| Compound | Space group | System | Functional | Remark | Result |
|---|---|---|---|---|---|
| Pd6AgSb | P4/mmm | Li substituting for Ag, 1 in 4 | r2SCAN+SOC | - | density of states within about 0.4 eV of the Fermi level 0.722 states/eV per atom |
| Zr3Co2PdAl3 | P31m | neutral Al-on-Co antisite, 27-atom cell, from the pure elements | SevenNet-l3i5 (machine-learned potential) | doubtful: it relaxed to a cell whose proportions differ from the given one's by over 8% | formation energy 0.1 eV |